Calculated properties

crystal  symmetry  theory  remark  result  experiment
AsF₅  P6₃/mmc, #194  HSE06  -  theoretical least direct gap 7.27 eV  -
SiPSe  Pnna, #52  HSE06+D3  -  theoretical least direct gap 2.72 eV; theoretical band gap with spin-orbit coupling 2.42 eV; density 3.54 g/cm³; energy above competing phases 69 meV/atom  -
AlBeZnLiSe₄  Pc, #7  r2SCAN+rVV10  -  theoretical least direct gap 3.21 eV  -
ordered Sr₀.₂₅Ca₀.₇₅O  Pm-3m, #221  HSEsol  -  theoretical least direct gap 4.88 eV; density 3.94 g/cm³; energy above competing phases 43 meV/atom  -
Li4(BH4)(NH2)3  I213  HSE06  -  theoretical least direct gap 5.27 eV; density 1.03 g/cm³; energy above competing phases 21 meV/atom  -
barium copper oxide BaCu₂O₄  P2/m, #10  HSE06  -  theoretical least direct gap 3.11 eV  -
post-titanite CaGe₂O₅  -  r2SCANh  -  theoretical least direct gap 4.79 eV; theoretical band gap with spin-orbit coupling 4.79 eV; density 5.12 g/cm³; energy above competing phases -10 meV/atom  CaGe2O5 (phase not stated): density = 4.86 g/cm³
sodium yttrium fluoride Na₂YF₅  Cmcm, #63  HSE06  -  theoretical least direct gap 8.67 eV; theoretical band gap with spin-orbit coupling 8.62 eV  -
CsNd2CuSe4  P2/m  HSE06  4f levels left out  theoretical least direct gap 2.20 eV; theoretical band gap with spin-orbit coupling 2.03 eV  -
Tl₂C₂O₄  Pbam, #55  HSE06  -  theoretical least direct gap 3.74 eV  -
iron titanium tantalum oxide FeTi₃TaO₁₀  P4₂nm, #102  r2SCAN+U  -  theoretical least direct gap 2.46 eV  -
Ga₅O₆N  C2/m, #12  HSE06  -  theoretical least direct gap 3.70 eV  -